Calculated properties

When TaMoO$_5$ in C2/c, #15 is calculated with r²SCAN, the net magnetization is 0.00 Bohr magnetons per atom.